First-principles data

Within SevenNet-0 (machine-learned potential), Pd3Ni2GeSi4 in Amm2 (remark: doubtful: it relaxed to a cell whose proportions differ from the given one's by over 8%) is found to have a volume of 15 Å³ per atom.
Within DFT-r2SCAN, CrCoPt6 in P4mm (-1% (001) biaxial strain) is found to have a strain normal to the (001) plane of 1.083 %.
TaV7 in I4/mmm (under 8 GPa pressure) was studied in DFT-r2SCAN, where its change in volume equals -3.843 %.
Ge2Si3C7 in Amm2 (under 2 GPa pressure) was studied in r2SCAN+rVV10, where its change in volume equals -4.807 %.
Within PBEsol+D3(BJ), Ba2InSbP in P21/m (at 0.5 GPa) is found to have a density of states within about 0.2 eV of the Fermi level of 0.459 states/eV per atom.
Bi2S3O10 in C2/c (in the Bi2Se3O10 lattice) was studied in DFT-r2SCAN, where its mean electron mass equals 1.80 electron masses.
BaMg2Si2O7 in C2/c (uniaxially strained by -1% along [100]) was studied in GW (G0W0 from r2SCAN), where its calculated band gap equals 7.3 eV.
Within DFT (LDA), W4RuRhAl6 in P-3m1 is found to have a density of states within about 0.4 eV of the Fermi level of 0.470 states/eV per atom.
Ga2Si2O7 in C2/m (uniaxially strained by -3.6% along [001]) was studied in DFT (LDA), where its calculated smallest direct gap equals 3.653 eV.
Within DFT-PBEsol, Ba2ScTaO6 in P4/mmm (uniaxially strained by -1.5% along [001]) (remark: doubtful) is found to have a mean electronic relative permittivity of 5.187 and a long-wavelength refractive index (mean over directions) of 2.277.
Within DFT-PBEsol, ordered Ba0.5Sr0.5O in P-6m2 (uniaxially strained by +1% along [11-20]) is found to have a lowest optical phonon at the zone centre (negative if imaginary) of 97.33 cm⁻¹, a mean electronic relative permittivity of 4.367 and a long-wavelength refractive index (mean over directions) of 2.090.
Within DFT-PBEsol, Ca2RuCoSn4 in Amm2 is found to have a lowest optical phonon at the zone centre (negative if imaginary) of 71.61 cm⁻¹.
Within PET-OMat-S (machine-learned potential), Ta2Ru in C2/m (uniaxially strained by +2.4% along [100]) is found to have an energy relative to the unstrained cell of 5.534 meV/atom and a uniaxial stress, positive in tension of 4.319 GPa.
CaPtGe2 in R-3m was studied in DFT-r2SCAN, where its density equals 7.814 g/cm³, its mean distance to the nearest neighbour equals 2.674 Å, its lattice constant a equals 4.180 Å, its lattice constant c equals 16.03 Å and its mean distance from the Ca site to its 6 nearest neighbours equals 3.027 Å.
CsAgZnSe2 in Cmme was studied in DFT-HSE06, where its volume equals 30 Å³ per atom.
CrPt4CoP in P4/mmm was studied in PBEsol+SOC (remark: doubtful), where its net moment equals 0.3 μB per atom.